| compound | system | theory | remark | spin-up resistance-area product [fΩ m²] | spin-down channel area-specific resistance [fΩ m²] |
|---|---|---|---|---|---|
| cobalt at the Σ5 [001](310) symmetrical tilt grain boundary in fcc iridium | substituting for Ir, 1.07 solute atoms per nm² | PBEsol + Landauer transport | the same calculation in r2SCAN missed its lab check on pure metals' clean boundaries; the solute hardly binds there; the solute's site lies off the boundary plane; what a magnetic solute adds depends strongly on the functional; the functionals differ on the solute's moment; may not be converged | 1.57 | 1.58 |
| Ti in the Σ17 (410)[001] symmetrical tilt grain boundary of fcc Cu | substituting for Cu, 1.26 solute atoms per nm² | PBEsol + Landauer transport | the same calculation in r2SCAN missed its lab check on pure metals' clean boundaries; what a magnetic solute adds depends strongly on the functional; the functionals differ on the solute's moment; may not be converged; its magnetic state is unsure | 0.587 | 0.587 |